ordered Sr0.5Ca0.5TiO3 in I-42m, tetragonal | rigid-ion Morse (force field) | average volume per atom: 12 Å³ per atom
Ta2RbO5 in Cmmm, orthorhombic | r2SCAN+rVV10 | density of electronic states g(E) within roughly 0.4 eV on either side of the Fermi level: 0.174 states/eV per atom
monoclinic WO3 in P21/c, -1% uniaxial strain along [100] | PBE (remark: doubtful: the cells may differ in a second way, such as a distortion that only some of them made, so their differences needn't come from the stated change) | average electron effective mass: 0.42 mₑ [experimental value: unstrained WO3 (P21/c): electron mass = 0.9 m_e (298 K, approximate value)]
ordered HgS0.25Se0.75 in P3m1, trigonal, +2.4% biaxial strain in the (0001) plane, other dimensions held | r2SCAN | mean nearest-neighbour (NN) spacing: 2.681 Å | minimum first-shell distance around Hg: 2.611 Å | longest center-to-vertex distance in the Hg coordination polyhedron: 2.729 Å
ScIn2GaO6 in R3, -2% uniaxial strain along [1-100] | SevenNet-l3i5+D3(BJ) (machine-learned potential) | strain energy: 2.909 meV/atom | uniaxial stress (+ tensile, − compressive): -3.896 GPa
niobia (Nb2O5) in P2/m, monoclinic | PBE (remark: doubtful: it includes the strain energy of another functional's geometry) | ΔEf: -2.6 eV/atom [experimental value: formation enthalpy = -454 kcal/mol (high-temperature form, 298 K)]
ordered In1.5Ga1.5N2As in P3m1, trigonal, +0.75% uniaxial strain along [0001] | PBE | density of electronic states g(E) within roughly 0.4 eV on either side of the Fermi level: 0.168 states/eV per atom
ordered SnPbS0.5Se1.5 in Pm, monoclinic, at 2 GPa | SCAN | average electron effective mass: 0.22 mₑ
NbScCa2O6 in P4/mmm, tetragonal, at 4.5 GPa | vdW-DF | calculated bandgap energy: 1.2 eV
Pt4NiAl5 in P3m1 | SevenNet-l3i5 (machine-learned potential) | single-crystal elastic constant C44: 58.89 GPa | Poisson's ratio (Hill): 0.432
Hf2Pd in Fm-3m, cubic | r2SCAN | density of electronic states g(E) within roughly 0.2 eV on either side of the Fermi level: 1.343 states/eV per atom | average band velocity magnitude at EF: 2.927 10⁵ m/s
TiWCo4 in F-43m | PBEsol | ΔEf: -0.2 eV/atom